[HISS] a Si dangling bond (backed by three Si) with added CH3 near the interface of HfO2 on Si(001), 0.6 Å into the Si from interface 1, the upper (001) face of Si against HfO2 (remark: one site in one model; the site was built around H, so may be tight; a lower structure may be missing; its depth differs with its charge; not checked against measurements): passivation reaction energy (negative if exothermic) exchanging atoms with graphite and H2 molecules (Fermi level at mid-gap of Si) = -1.09 eV, energy of the passivation reaction consuming CH4 and liberating 1/2 H2, for a Fermi level in the middle of the Si gap (negative values exothermic) = 0.36 eV
[ωB97X-D3(BJ)] the gas-phase oxidative addition Pt(CH3)2(cod) + H2S → PtH(CH3)2(cod)(SH), cod: 1,5-cyclooctadiene: Hirshfeld stockholder charge of the first reactant's platinum atom = 0.36 e, bond distance d(S–H) (reactant 2, reacting bond) = 1.34 Å, Mayer's bond order for the reacting sulfur-hydrogen bond in the second-listed reactant = 0.99, charge on the sulfur centre in the second reactant by Hirshfeld partitioning = -0.13 e
[r2SCAN+rVV10] α-cristobalite SiO2(101) with 4.9 single silanols per nm², band of the scissor of CH2 bonded to C and Zn (one mode per cell) at the reacting site after the step Hf-O-H* + ZnEt2 → Hf-O-ZnEt* + C2H6 (earlier: HfCl4 binds at O-H and loses Cl as HCl, then H2O replaces the grafted group's Cl with OH, releasing HCl (three times)), 1.6 nm² cell (remark: such values missed their lab check in r2SCAN+rVV10; the product may have lower forms): harmonic frequency = 1442 1/cm
[binary-encounter-Bethe (BEB) theory on Hartree-Fock orbitals with an ωB97M-V threshold] gaseous PO2(OH), name: hydroxodioxophosphorus (remark: not checked against measurements): electron-impact ionization rate constant (Maxwellian EEDF, T_e = 2 eV) = 2.9e-17 m³/s, electron-impact ionization rate constant (Maxwellian EEDF, T_e = 3 eV) = 4.1e-16 m³/s, electron-impact ionization rate constant (Maxwellian EEDF, T_e = 5 eV) = 4.1e-15 m³/s
[harmonic transition-state theory on RPBE//rev-vdW-DF2] reaction HfCp2N* → HfCpN* + (Cp)* on Hf/N-terminated HfN(100) (remark: an adsorbate's ring lies on the surface, and has nearly left its metal): log10 of the forward rate coefficient in s⁻¹ at 200 °C = 10.2, log10 of the forward rate coefficient in s⁻¹ at 300 °C = 10.7, log10 of the forward rate coefficient in s⁻¹ at 400 °C = 11.1
[rev-vdW-DF2] the reaction C2H4* → CH2CH* + H* on Al-terminated NiAl(100): TS C···H distance (bond cleavage) = 1.89 Å, magnitude of the imaginary frequency at the transition state in the rigid-slab approximation = 715 1/cm, net QTAIM charge on the adsorbate in the transition state = -1.64 e, ZPE difference between transition state and initial state = -0.18 eV
[ωB97X-D3(BJ)] gaseous CH3SiH(CH3)SiCl2CH3: electric dipole magnitude = 2.35 D
[DD-RSH-CAM] ordered In0.25Al0.75As [P-43m], Li_In center, an ordered alloy: maximum stable charge state, q_max = 0.00 e, lowest stable defect charge state = -2 e
[r2SCAN with HSE06 band edges] PbZrO3 [Pbam], Cr on Pb's site, on the 4g site with 4 O neighbours at a mean 2.50 Å (remark: a charge may not be stable; the carriers may be the host's own; a further charge may be stable; this method missed its lab check): maximum stable charge state, q_max = 4 e
[HISS] Mo replacing Al near the interface of amorphous Al2O3 on a single MoS2 layer, 2.0 Å into the amorphous Al2O3 from interface 1, at a site bonded to 4 O, Fermi level at the VBM of monolayer MoS2, against bcc Mo and fcc Al (remark: one site in one model; includes a wider rearrangement of the stack; the defect moves or rebonds away from this site; not converged with the cell's size; an unsure charge correction; a hybrid's energy for a metal is a doubtful reference; not checked against measurements): formation energy (q = +3) = 0.10 eV
[r2SCAN+rVV10] lone In atom on free-standing graphene with a single C vacancy, strained by +4% biaxially (remark: this method missed its lab check): E_ads at the most favorable site, referenced to the isolated atom, positive for binding = 3.06 eV, relative energy of the permeation transition state (reference: isolated atom) = -1.68 eV, most favourable site energy per In atom relative to bulk In = -0.42 eV, formation energy of the pass-through transition state, referenced to bulk In = 0.96 eV, relative energy of the deepest site (zero: adatom on pristine sheet) = -1.76 eV, transition-state energy for passing through the sheet, relative to an adatom on the pristine sheet = -0.38 eV
[HSE06 at r2SCAN's lattice] AlN, B_Al–Y_Al center, charge -1, Cs symmetry, local vibrational mode: the 3rd highest of 3, mostly of atoms other than the defect's B, in a phonon gap (remark: its lab check passed, but had no case like this): harmonic vibrational frequency = 603 1/cm